First-principles data

TaFeB₄(112̄0) surface (space group P6/mmm, No. 191), 7.7 Å thin film; r²SCAN+rVV10; spin polarization near the Fermi level: -21.37 %; largest local magnetic moment (spin contribution): 2.123 Bohr magnetons
Fe₂CoPtNi₂(110) surface (space group P4mm, No. 99), 5.5 Å thin film; r²SCAN (remark: doubtful); spin polarization near the Fermi level: -66.98 %
β-CoAl, Sb at the Co position (Sb_Co), on 1 of 16 sublattice sites; r²SCAN; spin polarization near the Fermi level: 25.71 %; largest local magnetic moment (spin contribution): 0.852 Bohr magnetons
MnAgAl₂(110) surface (space group P4/mmm, No. 123), 7.9 Å thin film; MS-B86bl (remark: doubtful); spin polarization near the Fermi level: -30.17 %
HoCoIn5 (space group P4/mmm), Ni substituting for Co, 1 in 4; GGA-PBEsol; spin polarization near the Fermi level: -60.52 %; total spin magnetic moment of the cell: 13.74 Bohr magnetons; largest local magnetic moment (spin contribution): 3.527 Bohr magnetons
Fe₅Pt₂PdNi₂(110) surface (space group P4/mmm, No. 123), 5.6 Å thin film; r²SCAN (remark: doubtful); spin polarization near the Fermi level: -58.27 %
CoAuAgSn₂(112̄0) surface (space group P3m1, No. 156), 4.3 Å thin film; GGA-PBEsol (remark: doubtful); spin polarization near the Fermi level: -4.44 %
ErPdSb (space group F4̄3m, No. 216), Ir at the Pd position (Ir_Pd), on 1 of 8 sublattice sites; GGA-PBEsol; spin polarization near the Fermi level: -79.50 %; total spin magnetic moment of the cell: 22.23 Bohr magnetons; largest local magnetic moment (spin contribution): 2.655 Bohr magnetons
Sr2FeNiO6 (space group Fm-3m); HSE (remark: doubtful); spin polarization near the Fermi level: 68.47 %
Co₈Al(001) surface (space group I4/mmm, No. 139), 3.5 Å thin film; GGA-PBEsol (remark: doubtful); spin polarization near the Fermi level: -72.82 %
Pt₂Pd₃Zn₂, film, in (100) orientation,, around 13 Å in thickness, indices relative to the ordered structure's axes, outermost Pd exchanged for Ni; GGA-PBEsol; spin polarization near the Fermi level: -30.61 %; largest local magnetic moment (spin contribution): 0.630 Bohr magnetons
HoIn3 (space group Pm-3m), (111) surface, 5.3 Å film; BEEF-vdW; spin polarization near the Fermi level: -69.40 %; largest local magnetic moment (spin contribution): 3.278 Bohr magnetons
Ti₃VN₄ (space group Pm3̄m, No. 221); SCAN; spin polarization near the Fermi level: 23.16 %; largest local magnetic moment (spin contribution): 1.746 Bohr magnetons
NiCo2Ge2 (space group P-6m2), (11-20) surface, 3.9 Å film; HSE (remark: not the ground state; doubtful); spin polarization near the Fermi level: 67.97 %
SrMoF₆ (space group R3̄, No. 148); r²SCAN; spin polarization near the Fermi level: 100 %; largest local magnetic moment (spin contribution): 1.296 Bohr magnetons
Rh₂NiGe(110) surface (space group Fm3̄m, No. 225), 4.2 Å thin film; vdW-DF-C09 (remark: doubtful); spin polarization near the Fermi level: -53.48 %